Calculated properties

According to r2SCAN+rVV10, YTeSe [Immm] has a mean Bader atomic volume of yttrium of 15.6 Å3, a mean Bader atomic volume of tellurium of 35.3 Å3 and a mean Bader atomic volume of selenium of 31.9 Å3.
At the r2SCAN+rVV10 level, Cs2AuTaSe4 [Fddd] shows a mean Bader atomic volume of cesium of 39.4 Å3, a mean Bader atomic volume of gold of 26.2 Å3, a mean Bader atomic volume of tantalum of 15.4 Å3 and a mean Bader atomic volume of selenium of 37.2 Å3.
At the r²SCAN level, ZrFeP [P4/nmm] shows a mean Bader atomic volume of zirconium of 14.3 Å3, a mean Bader atomic volume of iron of 11.2 Å3 and a mean Bader atomic volume of phosphorus of 18.8 Å3.
According to r2SCAN+rVV10, CsTmCoS3 [Cmcm] has a mean Bader atomic volume of cesium of 35.9 Å3, a mean Bader atomic volume of thulium of 14.0 Å3, a mean Bader atomic volume of cobalt of 12.5 Å3 and a mean Bader atomic volume of sulfur of 30.4 Å3.
At the r²SCAN level, K3NaHf2S6 [C2/m] shows a mean Bader atomic volume of potassium of 20.6 Å3, a mean Bader atomic volume of sodium of 8.9 Å3, a mean Bader atomic volume of hafnium of 12.6 Å3 and a mean Bader atomic volume of sulfur of 31.6 Å3.
At the r²SCAN level, Ca2MoN3 [C2/c] shows a mean Bader atomic volume of calcium of 12.5 Å3, a mean Bader atomic volume of molybdenum of 12.8 Å3 and a mean Bader atomic volume of nitrogen of 16.4 Å3.
At the r²SCAN level, calciborite (calcium metaborate) shows a mean Bader atomic volume of calcium of 11.3 Å3, a mean Bader atomic volume of boron of 1.4 Å3 and a mean Bader atomic volume of oxygen of 14.3 Å3.
According to r²SCAN, GdTl3 [Pm-3m] has a mean Bader atomic volume of gadolinium of 20.2 Å3 and a mean Bader atomic volume of thallium of 29.0 Å3.
At the r²SCAN level, Y6PdZn5 [Immm] shows a mean Bader atomic volume of yttrium of 17.2 Å3, a mean Bader atomic volume of palladium of 30.8 Å3 and a mean Bader atomic volume of zinc of 26.9 Å3.
According to r²SCAN, NdFe4P12 [Im-3] has a mean Bader atomic volume of neodymium of 16.6 Å3, a mean Bader atomic volume of iron of 10.1 Å3 and a mean Bader atomic volume of phosphorus of 14.9 Å3.
At the r²SCAN level, Ca2Zn3Si [Fmmm] shows a mean Bader atomic volume of calcium of 14.0 Å3, a mean Bader atomic volume of zinc of 22.6 Å3 and a mean Bader atomic volume of silicon of 28.6 Å3.
At the r²SCAN level, CaRh3Sn2 [P6mm] shows a mean Bader atomic volume of calcium of 14.8 Å3, a mean Bader atomic volume of rhodium of 21.4 Å3 and a mean Bader atomic volume of tin of 20.3 Å3.
At the r2SCAN+U level, Rb2NaMn3F12 [P-1] shows a mean Bader atomic volume of rubidium of 27.0 Å3, a mean Bader atomic volume of sodium of 8.1 Å3, a mean Bader atomic volume of manganese of 7.6 Å3 and a mean Bader atomic volume of fluorine of 15.1 Å3.
According to r²SCAN, Ba2Ga3Al4Si [P-4m2] has a mean Bader atomic volume of barium of 25.9 Å3, a mean Bader atomic volume of gallium of 28.3 Å3, a mean Bader atomic volume of aluminum of 14.8 Å3 and a mean Bader atomic volume of silicon of 28.9 Å3.
At the r²SCAN level, GdBi2O4I [P4/mmm] shows a mean Bader atomic volume of gadolinium of 14.1 Å3, a mean Bader atomic volume of bismuth of 20.6 Å3, a mean Bader atomic volume of oxygen of 13.7 Å3 and a mean Bader atomic volume of iodine of 40.5 Å3.
At the r²SCAN level, GaNpO4(OH)2 [P-1] shows a mean Bader atomic volume of gallium of 7.0 Å3, a mean Bader atomic volume of neptunium of 13.5 Å3, a mean Bader atomic volume of oxygen of 13.5 Å3 and a mean Bader atomic volume of hydrogen of 2.2 Å3.
At the r2SCAN+rVV10 level, CdInPSe [R3m] shows a mean Bader atomic volume of cadmium of 21.9 Å3, a mean Bader atomic volume of indium of 21.8 Å3, a mean Bader atomic volume of phosphorus of 30.3 Å3 and a mean Bader atomic volume of selenium of 33.3 Å3.
At the r²SCAN level, Y2CuZn3 [Pmm2] shows a mean Bader atomic volume of yttrium of 16.2 Å3, a mean Bader atomic volume of copper of 20.6 Å3 and a mean Bader atomic volume of zinc of 21.3 Å3.
According to r²SCAN, Sc2CrAlC [P4/mmm] has a mean Bader atomic volume of scandium of 11.1 Å3, a mean Bader atomic volume of chromium of 15.6 Å3, a mean Bader atomic volume of aluminum of 28.2 Å3 and a mean Bader atomic volume of carbon of 14.6 Å3.
At the r²SCAN level, La2MgPt4Si3 [P-4m2] shows a mean Bader atomic volume of lanthanum of 20.5 Å3, a mean Bader atomic volume of magnesium of 5.6 Å3, a mean Bader atomic volume of platinum of 25.0 Å3 and a mean Bader atomic volume of silicon of 13.8 Å3.
At the r²SCAN level, LaCo2Ga2 [I4/mmm] shows a mean Bader atomic volume of lanthanum of 21.7 Å3, a mean Bader atomic volume of cobalt of 15.7 Å3 and a mean Bader atomic volume of gallium of 18.0 Å3.
According to r²SCAN, Sc2CuAu [Fm-3m] has a mean Bader atomic volume of scandium of 11.2 Å3, a mean Bader atomic volume of copper of 20.9 Å3 and a mean Bader atomic volume of gold of 29.5 Å3.
At the r²SCAN level, Cu2ScAlO4 [P-3m1] shows a mean Bader atomic volume of copper of 14.7 Å3, a mean Bader atomic volume of scandium of 7.8 Å3, a mean Bader atomic volume of aluminum of 3.5 Å3 and a mean Bader atomic volume of oxygen of 12.5 Å3.
At the r2SCAN+U level, hexagonal rubidium hexafluoromanganate(IV) shows a mean Bader atomic volume of rubidium of 24.3 Å3, a mean Bader atomic volume of manganese of 6.2 Å3 and a mean Bader atomic volume of fluorine of 15.0 Å3.